Calculated properties

PaOS [P4/nmm] by time-dependent LDA → main peak position of the TDDFT energy-loss function 31.4 eV
Ti3NiS6 [R-3] by time-dependent LDA → main peak position of the TDDFT energy-loss function 21.9 eV